[PET-OMat-S+D3(BJ) (machine-learned potential)] SnAgSb (space group F-43m, #216), uniaxial strain ∥ [001]: +0.75%: volume per atom = 25.7 A^3/atom
[LAK] SiTe (silicon monotelluride) (space group Cmc21, #36) (remark: doubtful: it includes the strain energy of another functional's geometry): ΔEf = 0.04 eV/atom
[PET-OMat-S+D3(BJ) (machine-learned potential)] Hg3Zn3SeTe5 (space group Pmm2, #25): bulk elastic modulus = 45 GPa
[HSE06] hcp aluminum (space group P63/mmc, #194), uniaxial strain ∥ [0001]: -0.8% (remark: doubtful: the k-mesh, or the interpolation on it, may be too coarse): mean density of states in a window of roughly ±0.2 eV centred on EF = 0.368 states/eV per atom
[HSE06] YRbS2 (space group P63/mmc, #194), under biaxial strain of +1.5% in the (10-10) plane (remark: without LO-TO splitting): ω_max(Γ) = 311 cm-1
[WC] Ta3NbSb4O4 (space group P1): ΔEf = -1.18 eV/atom
[TM] SnHf2Te3H6 (space group Cm, #8): ΔEf = -0.22 eV/atom
[LDA] WGe5C6 (space group C222, #21): mean density of states in a window of roughly ±0.4 eV centred on EF = 0.321 states/eV per atom
[PBEsol] AlZnCa (space group F-43m, #216): ΔEf = -0.07 eV/atom
[HSE06] ZrAl2 (zirconium dialuminide) (space group P6/mmm, #191): mean density of states in a window of roughly ±0.2 eV centred on EF = 0.315 states/eV per atom, average electron speed at the Fermi level = 7.702 10⁵ m/s
[HSE06] Zr6AgIn (space group Pm-3): volume per atom = 21.8 A^3/atom
[rev-vdW-DF2] BaCa3Al8 (space group P3m1) (remark: doubtful: it includes the strain energy of another functional's geometry): ΔEf = -0.31 eV/atom
[HSEsol] InBa2Si3 (space group Cm, #8), lattice parameters set to Ba2InGa3 values: mean density of states in a window of roughly ±0.2 eV centred on EF = 0.404 states/eV per atom
[PET-OMat-S (machine-learned potential)] Ba4N2HBr (space group R-3m, #166) (remark: without LO-TO splitting): ω_max(Γ) = 627 cm-1
[r2SCAN] AgMgRbTe2 (space group I-4m2, #119), uniaxial strain ∥ [001]: -1%: volume per atom = 32.1 A^3/atom
[PET-OMAD-S (machine-learned potential)] AlPd (space group R-3m, #166): longitudinal sound velocity vl (polycrystalline) = 5.343 km s⁻¹, vt (polycrystal) = 2.605 km s⁻¹, θD^el = 360.8 K